First-principles data

compound, space group, case, method, remark, result
[B(HO₂)(OH)₂]⁰(aq), -, "trigonal planar, singlet, ligand bound by 1 O, protonated at O; ligand, in any protonation state: peroxide", B3LYP-D4/C-PCM with 12 explicit outer waters, -, "average distance between B and the ligand's coordinating O 1.395 Å; average boron–hydroxide bond distance 1.359 Å; hydrogen-bond number N_HB (donor: solute, acceptor: outer waters) 3; number of solute–outer water hydrogen bonds with the solute as acceptor 2"
elementary step CH₃C(CH₂)N* + * → CH₃CN* + CH₂* on Si-terminated CoSi₂(111), -, -, harmonic transition-state theory on rev-vdW-DF2, this method missed its lab check on barriers, "decadic logarithm of the forward rate coefficient in s⁻¹ at 200 °C -3.3; decadic logarithm of the forward rate coefficient in s⁻¹ at 300 °C -0.5; decadic logarithm of the forward rate coefficient in s⁻¹ at 400 °C 1.5; log10(k_rev/s⁻¹) at 300 °C, per site at unit coverages 5.4"
otherwise hydrogen-covered 4H-SiC(0001̄), -, "reaction SiH2Cl2(g) → SiH2Cl* + Cl* (dissociative adsorption) at two neighbouring top atoms (bare C and bare C), periodic surface cell, 0.98 nm²", HSE06-D3(BJ)//r2SCAN+rVV10, r2SCAN+rVV10 missed its lab check on barriers; a barrierless path may exist; a spin crossing wasn't calculated; its electronic state is in doubt, E_a from the adsorbed state 0.48 eV; transition-state energy relative to the separated reactants -0.05 eV; reverse barrier 3.22 eV; overall kinetic barrier (largest cumulative energy climb between any state and a later one) 0.48 eV
In-Zn-O in the amorphous phase (In:Zn at. ratio 1:3), -, "O atom (bonded to 2 In and 2 Zn; 3.54 Å from the defect) at an O vacancy (charge 0; the missing O was bonded to 2 In and 2 Zn; nearest metals Zn at 1.6 Å, Zn at 1.8 Å, In at 1.9 Å, In at 2.8 Å and Zn at 2.9 Å)", LAK on r2SCAN geometries, such values missed their lab check; a learned potential made the glass, nuclear quadrupole coupling constant C_Q of ¹⁷O 1.48 MHz
low quartz (silica), -, "carbon on the silicon site, charge -1, spin 1/2, about C1 symmetry, nucleus: O with 1 C at 1.36 Å and 1 Si at 1.63 Å, 1.36 Å from the atom with the most spin, the higher in isotropic coupling's size of 2 such", PBEsol on HSE06 geometries, this charge is never the stable one, isotropic ¹⁷O hyperfine constant A_iso -3.82 MHz; ¹⁷O axial hyperfine parameter b with A∥ = a + 2b -16.5 MHz; nuclear quadrupole coupling constant of ¹⁷O -8.67 MHz; N↑ − N↓ in the atom's Voronoi cell 0.093 electrons
gaseous SeO⁺, -, "doublet, cation of: selenium monoxide", ωB97X-D3(BJ), -, energy of zero-point vibrations 0.072 eV; harmonic vibrational frequency 1163 1/cm
oxygen vacancy with incorporated nitrogen near the interface between amorphous HfO₂ and the amorphous In₂O₃ beneath it, -, 5.4 Å from interface 1 on the amorphous HfO₂ side, hybrid DFT (HSE06), one site in one model; this method missed its lab check, "one third of the trace of the 14N hyperfine tensor A, atom with the most spin, charge state +3 12.7 MHz"
zinc blende AlN in which O replaces 12.5% of the anions and 4.17% of the cation sites are vacant for charge compensation, -, "variable-cell relaxation to zero stress, Al₄₆N₄₂O₆ supercell", DFT-PBEsol, not checked against measurements, unit-cell dimension a 4.370 Å
GaAs, F-43m, "coherent twin boundary on (111), a rotation twin, under 2% compressive biaxial strain in the plane, repeated every 36 Å", DFT (r2SCAN), not checked against measurements; a shift away from the gap comes only from the repetition, calculated bandgap narrowing 0.005 eV; valence band maximum relative to that of the perfect crystal 0.011 eV; conduction band minimum relative to that of the pristine bulk 0.007 eV
an isolated pair of neutral Na and Tl atoms, -, "lowest electronic state found, classical scattering by the repulsive part of the potential, by centre-of-mass energy", scalar-relativistic CCSD(T), not checked against measurements, σ_MT(E = 100 eV) 3.95 Å²
[Ru(C₃H₄N₂)(H₂O)₅]²⁺ in aqueous solution, -, "octahedral, singlet, ligand bound by 1 ring N, protonated at ring N; ligand, in any protonation state: pyrazole", ωB97M-V/SMD//B3LYP-D4 with no outer waters, -, ε_HOMO -8.144 eV; lowest unoccupied molecular orbital (LUMO) energy (state may be diffuse) 0.381 eV; implicit solvation energy -847.7 kJ mol⁻¹; μ (center-of-mass origin) 9.28 D
low-density a-InGaZnO₄ (ρ = 4.75 g/cm³), -, "In atom (bonded to 5 O; 3.65 Å from the defect) at interstitial H (charge +1; as a hydroxyl; nearest metals Ga at 2.6 Å, In at 2.8 Å, Ga at 2.9 Å, Zn at 3.0 Å and Zn at 3.4 Å)", HSE06 on r2SCAN geometries, "such values missed their lab check, which had only other elements; a learned potential made the glass; the sign means little, as η is near 1", ¹¹⁵In NMR quadrupolar coupling parameter C_Q 284 MHz
copper, Fm3̄m, "(111) cleavage through a layer of substitutional V on Cu sites, V areal density 4.52 nm⁻², i.e. 1 per 4 in-plane primitive cells, uncharged cell, interlayer spacing 2.06 Å at the cut", RPBE on rescaled r2SCAN geometries, not checked against measurements, ideal work of separation to form two relaxed surfaces 2.40 J m-2
the gas-phase reaction Si(iPr)Cl3 → SiCl3 + iPr, -, -, CCSD(T)//PBE0-D3(BJ), -, bond-breaking enthalpy at 298 K 370.6 kJ mol⁻¹
In-doped wurtzite GaN with In on 16.7% of cation sites, -, "(0001) film, 0% epitaxial strain, one Ga₄₀In₈N₄₈ SQS supercell", HSE06 on r2SCAN+rVV10 geometries, this method missed its lab check, calculated band gap E_g (counting any defect levels) 2.6 eV
gas-phase ion-pair formation e⁻ + AsPhCl2 → AsCl2⁻ + Ph⁺ + e⁻, -, -, ωB97M-V//ωB97X-D3(BJ), not checked against measurements; a ground state's spin is unsure, thermodynamic threshold energy at 0 K 9.41 eV
zinc-blende Si₀.₅Ge₀.₅, -, "germanium–silicon divacancy, chemically ordered alloy, most stable configuration at every charge state", hybrid DFT (HSE06), the spin is unsure; not checked against measurements, "E(-2/-3) - E_VBM 1.06 eV; ∂(ε(-2/-3) − E_VBM)/∂P -51 meV/GPa; shift per unit pressure of the (-2/-3) trap depth measured from the conduction band edge, E_C − E_T 33 meV/GPa"
the gas-phase oxidative addition IrCl(CO)2 + H2O → IrH(OH)Cl(CO)2, -, -, CCSD(T)//ωB97X-D3(BJ), "the same calculation in ωB97M-V missed its lab check on activation energies; its basis overbinds saddles with such heavy atoms, so the barrier is probably too low", "ΔH‡ (298 K, singlet path, vs. separated reactants) 35.4 kJ mol⁻¹"
otherwise bare GaN(101̄0) with its in-plane lattice constants changed by −3.0%, -, "reaction NH3(g) + CH3* → NH2* + CH4(g) (exchange with a surface group; the molecule's H atom bonds to the surface group's C atom, and the rest of the molecule stays on the surface) at a surface Ga atom, H* on an N next to the site, 1.24 nm² cell", HSE06-D3(BJ)//r2SCAN+rVV10, not checked against measurements, "adsorption energy prior to reaction, negative for binding -1.76 eV; ΔE_rxn from the separated reactants to the separated products -0.69 eV; pre-desorption reaction energy, from separated reactants to adsorbed products -0.99 eV; desorption energy of the gas-phase product 0.30 eV"
"bare Ge(100), with buckled dimers (p(2×2))", -, "C atom (bonded to O and 2 C, and to Ge of the surface) of intact adsorbed acetylacetone (enol), coverage 0.78 per nm²", HSE06 ΔSCF on r2SCAN+rVV10 geometries, -, C 1s XPS binding energy referred to the vacuum level of the surface before adsorption and calibrated to a single measured peak 290.31 eV
carbon, Fd3̄m, "migration of the manganese interstitial, path: the lowest for long-range travel, charge +1", DFT (r2SCAN), -, E_mig 2.12 eV
"NH₂ bound to hydroxylated monoclinic ZrO₂(1̄11), areal density of bridging OH 4.5/nm²", -, "intact molecule, surface coverage 0.75 nm^-2", RPBE-D3//r2SCAN+rVV10, not checked against measurements, "adsorption energy, defined as E(adsorbate/surface) − E(surface) − E(free adsorbate) -0.94 eV"
clean Co(0001) surface, -, "reaction MoCl5 → MoCl4* + Cl* at a full inhibitor layer of acetylacetone (enol) (bound by Hacac → C5H7O2* + ½ H2; 2.7 per nm²), 1.47 nm² periodic slab, gas held at 10 Pa", transition-state theory on r2SCAN+rVV10, "not checked against measurements; a product has no bond to the surface, and might desorb; each molecule is taken to wait as the bound ion; from a constrained structure, not a true saddle; the adsorbed precursor is ionized, so this holds only at about one per cell; the product can fall back, so it assumes a further step that takes 1 s; the top may be a constrained point on the way into the layer; with estimated vibrations", "log10 of net reaction events per site per second at 250 °C, disregarding competing reactions -3.7; log10 of net reaction events per site per second at 400 °C, disregarding competing reactions -3.1; log10 of net reaction events per site per second at 550 °C, disregarding competing reactions -3.7"
free-standing 2H-MoS₂ ML with Nb at one Mo site and an H atom adsorbed beside it, -, -, hybrid DFT (HSE06), the same atoms are lower as another defect; not checked against measurements, "formation energy when neutral (from bcc Nb, H2 gas and bcc Mo) -0.38 eV"